Calculations on cleavage of the Si-H bond of SiH-H by HF2⁻ in aqueous solution, at an edge of a ten-atom cage cut from bulk Si and H-terminated to mimic a (100) face (3 additional explicit water molecules, 1 M etchant, associative mechanism) with LC-ωPBE-D3(BJ)/SMD//B3LYP-D4 (remark: this method missed its lab check) yield a ΔG_TS1 vs. isolated reactants (Si–F bond making plus 2 H transfers, T = 25 °C) of 76.6 kJ mol⁻¹.
With r2SCAN+rVV10, we obtain for the reaction O-SbCl2* + Sb(SiMe3)3 → O-SbCl(Sb(SiMe3)2)* + SiMe3Cl (ligand swap with a co-reactant; following O-H* + SbCl3 → O-SbCl2* + HCl; the grafted Sb is bonded to one O of the surface) on hydroxylated α-cristobalite SiO2(101) with 4.9 single silanols per nm² (1.63 nm² slab cell) a ZPE correction to the activation barrier, relative to the adsorbed state of -0.01 eV, a ZPE(TS) − ZPE(separated reactants) of 0.01 eV, a zero-point energy correction to the adsorption energy before reaction of 0.01 eV and a change in zero-point energy from the separated reactants to the separated products of -0.01 eV.
With binary-encounter-Bethe (BEB) theory on G0W0 levels//ωB97X-D3(BJ), we obtain for gaseous GaMe(OH)2 (name: dihydroxo(methyl)gallium) (remark: not checked against measurements) an electron collisional ionisation rate coefficient in a Maxwellian plasma with kT_e = 2 eV of 1.4e-16 m³/s, an electron collisional ionisation rate coefficient in a Maxwellian plasma with kT_e = 3 eV of 1.4e-15 m³/s, an electron collisional ionisation rate coefficient in a Maxwellian plasma with kT_e = 5 eV of 1.1e-14 m³/s and an electron collisional ionisation rate coefficient in a Maxwellian plasma with kT_e = 10 eV of 6.1e-14 m³/s.
Calculations on O vacancy with 2 added F atoms near the amorphous HfO2/amorphous InGaZnO4 interface (2.0 Å deep in a-InGaZnO4, measured from interface 2) with HSE (remark: one site in one model; not checked against measurements) yield a binding energy against dissociation into 2 free F atoms (positive = bound), with charge 0 conserved of 8.93 eV.
With HSE, we obtain for an O vacancy with added 2 F near the interface of amorphous HfO2 on amorphous SiO2 (5.5 Å into the amorphous SiO2 from interface 1) (remark: one site in one model) a net spin magnetic moment in charge state 0 of 0.00 μ_B.
Calculations on the reaction CH3OH* → CH3O* + H* on Mo(321) precovered with 3.6 N(CH3)2 per nm² (1.11 nm² cell) with harmonic transition-state theory on RPBE//rev-vdW-DF2 (remark: any barrier to entering the layer is left out) yield a log10 of the reactive sticking coefficient at 300 °C, neglecting site blocking by the layer of -12.0.
Calculations on a C atom (bonded to 3 F and C; one of 2 alike) of intact adsorbed hexafluoroacetylacetone (enol) on bare Si0.5Ge0.5(100), with buckled dimers (p(2×2)) (coverage 0.82 per nm²) with PBEsol ΔSCF on r2SCAN+rVV10 geometries (remark: not checked against measurements; one random arrangement of the alloy; less sure, as electrons probably drifted into a level that the hole pulls down) yield a core-level C 1s binding-energy shift relative to C bonded to 3 F and C in gaseous Hhfac, a mean over 2 such atoms of -2.16 eV.
Calculations on the band of the rock of CH3 bonded to C (mixed with the skeletal bend at Mo bonded to three N and Si; skeletal bend at C bonded to three C and N; the 4th highest in wavenumber of 5 such; one mode per cell) at the reacting site after the step Si-H* + Mo(NtBu)2(NMe2)2 → Si-Mo(NtBu)2(NMe2)* + HNMe2 on Si(100)-(2×1), with one H on each dimer atom (1.2 nm² cell) with r2SCAN+rVV10 (remark: not checked against measurements; the product may have lower forms) yield an IR intensity per cell with the field normal to the surface of 0.0 km/mol.
With GGA-PBEsol, we obtain for Na and In co-doped wurtzite ZnO (25% and 25% of cation sites, respectively) (zero pressure, single Zn24Na12In12O48 SQS realization, lowest switching path found with all atoms free to move independently, 48 f.u.) (remark: not checked against measurements) a ferroelectric switching barrier of 15.3 meV per formula unit.
Calculations on a Si dangling bond (backed by three Si, a centre of the Pb family) near the interface of SiO2/Si(001) (0.9 Å into the Si from interface 1, total charge 0, reaction: Si-F + H2O → Si-OH + HF) with r2SCAN+rVV10 + transition-state theory with a kT/h prefactor (remark: one path at one site in one model; the reactants have a lower arrangement; not checked against measurements) yield a log10 of the forward rate constant (s⁻¹) from the ZPE-corrected barrier at 125 °C of 2.9 and a log10 of the forward rate constant (s⁻¹) from the ZPE-corrected barrier at 400 °C of 7.2.
With LAK on r2SCAN geometries, we obtain for an O atom (bonded to 1 In, 1 Ga and 2 Zn; 3.43 Å from the defect) at an O vacancy holding one H (charge +1; as H on metal; the missing O was bonded to 3 In and 1 Ga; nearest metals Ga at 1.9 Å, In at 2.2 Å, In at 2.3 Å, In at 2.7 Å and Zn at 3.0 Å) in a-In–Ga–Zn–O with cation ratio In:Ga:Zn = 3:1:2 (remark: such values missed their lab check; a learned potential made the glass) a C_Q (e²qQ/h) of ¹⁷O of -2.48 MHz.
With harmonic transition-state theory on RPBE//rev-vdW-DF2, we obtain for the reaction HfCp2* → Hf(cyclo[CCHCHCHCH])(Cp)* + H* on Hf/N-terminated HfN(100) a log₁₀ of the forward rate constant kf (s⁻¹) at 200 °C of 3.8, a log₁₀ of the forward rate constant kf (s⁻¹) at 300 °C of 5.4, a log₁₀ of the forward rate constant kf (s⁻¹) at 400 °C of 6.5 and a log10 of the reverse rate constant in s⁻¹ at 300 °C, per site at unit coverages of -2.6.
Calculations on an O atom (bonded to 1 In, 1 Ga and 1 Zn; 3.51 Å from the defect) at interstitial H (charge -1; as a hydroxyl; nearest metals Zn at 2.5 Å, In at 2.5 Å, Zn at 2.5 Å, In at 2.6 Å and Zn at 2.6 Å) in InGaZnO4 (amorphous, quench rate = 3 K/ps) with LAK on r2SCAN geometries (remark: such values missed their lab check; a learned potential made the glass; it may ionize in a larger cell; metals trap two of the electrons, and in HSE06 such forms are almost never as stable as charge +1; includes a lasting rearrangement of the glass) yield a C_Q (e²qQ/h) of ¹⁷O of 5.02 MHz.
With optB88-vdW//rev-vdW-DF2, we obtain for the reaction Ir(hfac)(CO)2* → Ir(CF3C(O)CC(CF3)O)(CO)2* + H* on Ir(111) precovered with 15.5 Zn per nm² (1.61 nm² cell, hfac: hexafluoroacetylacetonate) (remark: the same calculation in rev-vdW-DF2 missed its lab check on clean surfaces' barriers) a barrier height from the adsorbed reactant to the transition state of 2.34 eV and a TS energy vs. gas-phase reactant of 1.02 eV.
With ωB97M-V/SMD//B3LYP-D4, we obtain for the rupture of the Si–N linkage of Si(NHSiH3)(NH2)2-NHSiH3, a molecular model of silicon nitride, by HF together with H3PO4 in aqueous medium (with 3 extra water molecules treated explicitly, 1 mol L⁻¹ preassembled etchant, via an associative pathway) (remark: this method missed its lab check; the change with temperature is unreliable; probably overstates the barrier, as another protonated group would leave first; ωB97M-V's Si-N barriers are far below those from measured etch rates) an effective activation Gibbs energy at 80 °C (maximum rise above the lowest preceding minimum, reactants included) of 29.8 kJ mol⁻¹, a log10 of the pseudo-first-order Eyring rate constant per bond in s⁻¹ at 80 °C and 1 mol/L preassociated etchant of 8.5, an effective activation Gibbs energy at 160 °C (maximum rise above the lowest preceding minimum, reactants included) of 34.8 kJ mol⁻¹ and a log10 of the pseudo-first-order Eyring rate constant per bond in s⁻¹ at 160 °C and 1 mol/L preassociated etchant of 8.8.
With GGA-PBEsol, we obtain for a single Pt adatom on two layers of pseudomorphic Ag on Pt(111) (remark: the added element's arrangement is assumed) a minimum adatom–Ag distance at the TS of the lowest-barrier hop of 2.57 Å, a transition-state height above the clean surface's topmost atom, for the lowest-barrier hop of 1.97 Å, a net Bader charge at the saddle point of the lowest-energy hopping path of -0.35 e and a magnitude of the adatom's Hirshfeld spin moment at the transition state of the lowest-barrier hop of 0.00 μ_B.
Calculations on the 8-formula-unit BaZrO3 perovskite supercell with 4 Hf substituted for Zr (space group P42/mmc, single quasi-random configuration, relaxed stress-free cell) with r2SCAN+rVV10 (remark: not checked against measurements) yield an average bond length at the Ba sites of 2.956 Å, a minimum bond length around Ba of 2.950 Å, an ECoN(Ba) of 12.0, a largest deviation of Ba from its ideal lattice site of 0.01 Å, an average bond length at the Zr sites of 2.095 Å and a minimum bond length around Zr of 2.088 Å.
With PBE0-D3(BJ) on r2SCAN+rVV10 geometries, we obtain for the reaction Te-O + HF → Te-F + H-O of one molecule with one Te-O bond in a-TeO2 (lowest value found among bonds of this type) (remark: the same calculation in r2SCAN+rVV10 missed its lab check on reaction energies; a learned potential made the glass; the attacked bond doesn't fully break) a ΔrE relative to the infinitely separated molecule and glass, negative if exoergic of -1.10 eV.
Calculations on the rupture of the Si–N linkage of Si(NH2)(OH)2-N(SiH3)2, a molecular model of silicon nitride, by HF together with HCl in aqueous medium (with 3 extra water molecules treated explicitly, 1 mol L⁻¹ preassembled etchant, via an associative pathway) with ωB97M-V/C-PCM//B3LYP-D4 (remark: this method missed its lab check) yield a G(product complex) − G(separated reactants) at 25 °C of -88.2 kJ mol⁻¹.
Calculations on an atomic N adsorbate on the (111)-oriented surface of Al (aluminium) (space group Fm-3m) (ideal (332) stepped surface with 13.1 Å wide terraces and close-packed B steps bearing a triangular microfacet, N at the step every 8.5 Å, bound to 2 Al at the bottom of the step, 1 terrace Al and 1 Al of the step edge) with GGA-PBEsol (remark: not checked against measurements) yield an energy relative to the most stable terrace site of -0.15 eV.
Calculations on the ligand-exchange pathway from Rh(CH2CHCH2)(CO)2 + GeH4 to RhH(CO)2 + GeH3CH2CHCH2 in the gas phase with ωB97M-V//ωB97X-D3(BJ) (remark: not checked against measurements) yield an enthalpy of the singlet transition state for step 2 of 2 relative to the separated reactants at 298 K of 62.7 kJ mol⁻¹.
With r²SCAN, we obtain for the Br_P defect in Al3InP4 (space group P-43m) (ordered phase of the alloy) a QTAIM charge of the Br atom with the defect in the +2 charge state of -0.82 e and a QTAIM charge of the Br atom with the defect in the 0 charge state of -0.88 e.
Calculations on the Σ7 (321) symmetric tilt boundary about [-111] in CsCl-type NiAl with copper in place of nickel (areal solute density 3.26 atoms/nm²) with r2SCAN + Landauer transport (remark: this method missed its lab check on pure metals' clean boundaries; may not be converged) yield a solute-induced increase in specific grain boundary resistance of 0.004 fΩ m², an areal resistance of 0.744 fΩ m², an average probability of electron reflection of 43.8 % and a Landauer G/A of 0.5884 ×10¹⁵ S/m².
Calculations on one Xe atom in a-GeSe2 with rev-vdW-DF2 on r2SCAN+rVV10 geometries (remark: not checked against measurements; a learned potential made the glass; in some cells what the saddle joins is unconfirmed, or counted from a lower form of the glass, or the top is approximate, as no saddle converged) yield a median permeation activation energy EP (5 cells, maximum along the most favorable pathway through the glass, measured from the free gas) of 1.21 eV and a median diffusion barrier over 5 cells (highest point on the lowest-barrier path through the glass, relative to the lowest-energy site) of 1.30 eV.